Simulation summary

Within vdW-DF, Ni at the Co position in In$_{9}$Co$_{2}$K [P6/mmm, No. 191] (substitution level 1/4) (remark: doubtful) is found to have an electronic DOS in a window of about ±0.4 eV centered on the Fermi energy of 0.317 states/eV per atom.
A sheet of Mo2TeSSe2 was studied in LDA, where its hole eff. mass (directional harmonic avg.) equals 0.639 m_e.
Within r2SCAN, MgZnSiGeO6 [R3] (remark: doubtful: it includes the strain energy of another functional's geometry) is found to have a formation energy per atom of -2.4 eV atom⁻¹.
Within r2SCAN, the (010) surface of BaAg2SnS4 [I222] (7.1 Å film) is found to have a surface energy of 0.3 J m-2.
The (0001) surface of GaInO$_{3}$ [R$\bar{3}$, No. 148] (t$_{film}$ = 14.3 Å) was studied in WC, where its CBM depth below vacuum equals 4.6 eV.
A neutral Hf vacancy (8-fold site) in ordered Hf$_{0.75}$Ti$_{0.25}$O$_{2}$ [I$\bar{4}$2m, No. 121] (relative to the pure elements, supercell of 24 atoms) was studied in MACE-MPA-0+D3(BJ) (machine-learned potential), where its ΔE$_{f}$ equals 16.9 eV.
A 2D slab of ordered In$_{0.5}$Ga$_{0.5}$Se [Cm, No. 8] (3 monolayers) was studied in rVV10 (remark: doubtful), where its CBM depth below vacuum equals 4.4 eV.
Within PW91, ordered Cs$_{0.75}$Rb$_{0.25}$Cl [Pm$\bar{3}$m, No. 221] (remark: doubtful: it includes the strain energy of another functional's geometry) is found to have a ΔH$_{mix}$ relative to CsCl (Fm$\bar{3}$m) and RbCl (Fm$\bar{3}$m) of 6.867 meV/atom.
Within PET-OMat-S (machine-learned potential), the (0001) surface of alpha-Hf (t$_{film}$ = 22.7 Å) is found to have a surface energy of 1.8 J m-2.
Cu$_{4}$W$_{3}$Ti [I4mm, No. 107] was studied in vdW-DF-cx, where its formation energy per atom equals 0.3 eV atom⁻¹.
Within PBE, the (11-20) surface of WTi3C4 [R-3m] (7.6 Å film) is found to have an electronic DOS in a window of about ±0.2 eV centered on the Fermi energy of 0.363 states/eV per atom.
Within r2SCAN, the (10$\bar{1}$0) surface of NiAs-type CrSb (t$_{film}$ = 3.5 Å) (remark: doubtful: a reported test of magnetic order or of stability may not show what is said of it) is found to have a net magnetization of 2.0 μB/atom.
S substituting for N (next to 2 Ge and 1 Si) in SiGe5N8 [I-4] (6.25% S) was studied in r2SCAN, where its a-axis lattice constant equals 6.911 Å, its c lattice constant equals 6.807 Å, its ⟨d⟩ from the doped site to its 3 NNs equals 2.220 Å and its change in average atomic volume equals 5.636 %.
In at the Cd position (next to 1 S and 3 Se) in ordered CdS$_{0.25}$Se$_{0.5}$Te$_{0.25}$ [P3m1, No. 156] (substitution level 1/16) was studied in SevenNet-0 (machine-learned potential), where its substitution energy equals 0.2 eV.
Within r2SCAN, a slab cut parallel to the (010) plane of NiPdGeSi (ca. 12 Å thick, in the ordered crystal's own setting, outermost Ge sites occupied by Pt) is found to have a workfunction of 4.9 eV.
Within LDA, the (1 0 0) surface of ZrO$_{2}$ [P4$_{2}$/nmc, No. 137] (t$_{film}$ = 9.1 Å) is found to have an ionisation energy of 5.5 eV.
A slab cut parallel to the (110) plane of AuPt (~12 Å thick ({100} of the parent cubic lattice), outermost Au replaced by Ag) was studied in PW91 (remark: doubtful), where its electronic DOS in a window of about ±0.2 eV centered on the Fermi energy equals 0.785 states/eV per atom.
ordered Si$_{0.5}$Sn$_{0.25}$Ge$_{0.25}$ [P$\bar{4}$m2, No. 115] was studied in r2SCAN, where its bulk modulus B equals 72 GPa.
CsRbSb4S8 [P1] was studied in PBE, where its density equals 3.691 g/cm3, its average nearest-neighbor distance equals 2.547 Å, its a-axis lattice constant equals 6.713 Å, its unit-cell edge length b equals 6.961 Å, its c lattice constant equals 9.656 Å and its mean interatomic distance between cesium and its 9 nearest neighbouring atoms equals 3.671 Å.
PbInI$_{3}$ [Cmcm, No. 63] was studied in AM05, where its atomic volume equals 41 A^3/atom.
ZrTiO4 [Pc] was studied in LDA, where its atomic volume equals 11 A^3/atom.
The (11-20) surface of GaBNSb [R3m] (3.5 Å film) was studied in PBEsol, where its CBM depth below vacuum equals 3.5 eV.
Within TPSS, SnHfSe$_{4}$ [P$\bar{3}$m1, No. 164] is found to have a computed largest gap near E$_{F}$ of 0.494 eV and a computed ε(lowest unoccupied) − ε(highest occupied) of 0.494 eV.
Within LAK, Ir at the Co position (site 1 of 3) in Al$_{6}$Co$_{5}$Ru [P4/mmm, No. 123] (substitution level 1/10) (remark: doubtful: it includes the strain energy of another functional's geometry) is found to have a substitution energy of -1.5 eV.
A slab cut parallel to the (110) plane of SnInAu (t ≈ 9 Å, outermost In atoms replaced with Ag) was studied in PBE (remark: doubtful), where its electronic DOS in a window of about ±0.2 eV centered on the Fermi energy equals 0.314 states/eV per atom.
Within PBE, Cd at the In position in ordered Sc$_{0.25}$In$_{0.5}$Al$_{0.25}$N [P$\bar{4}$2m, No. 111] (doped with 25% cadmium) is found to have an a-axis lattice constant of 4.856 Å, a c lattice constant of 4.833 Å, a ⟨d⟩ from the doped site to its 4 NNs of 2.242 Å and a change in average atomic volume of 0.571 %.
A neutral O vacancy in ZnO [Imm2, No. 44] (32-atom supercell at -4.5% equibiaxial strain parallel to (110), O-rich growth conditions) was studied in MACE-MPA-0 (machine-learned potential), where its ΔE$_{f}$ equals 3.7 eV.
Within PBE, a neutral O vacancy (site 2 of 3) in Fe$_{4}$O$_{3}$F$_{5}$ [Amm2, No. 38] (relative to the pure elements, supercell of 24 atoms) is found to have a ΔE$_{f}$ of 3.2 eV.
Within r2SCAN, the (10$\bar{1}$0) surface of PtCo$_{2}$Si$_{6}$ [P$\bar{3}$m1, No. 164] (t$_{film}$ = 9.9 Å) (remark: doubtful: it includes the strain energy of another functional's geometry) is found to have a surface energy of 1.8 J m-2.
Within HSE06@PBE, a 2D slab of CaH$_{2}$O$_{2}$ [P$\bar{3}$m1, No. 164] (1-layer-thick film) is found to have a computed E$_{g}$ of 5.3 eV.
Within PBE, the (0 1 0) surface of PdPtGe$_{2}$ [Pmn2$_{1}$, No. 31] (t$_{film}$ = 5.8 Å) is found to have a workfunction of 4.7 eV.
A neutral Sb vacancy (site 4 of 4) in a sheet of Sb$_{4}$AsTe$_{4}$Br (20-atom supercell) was studied in PBEsol, where its computed ε(lowest unoccupied) − ε(highest occupied) equals 0.000 eV.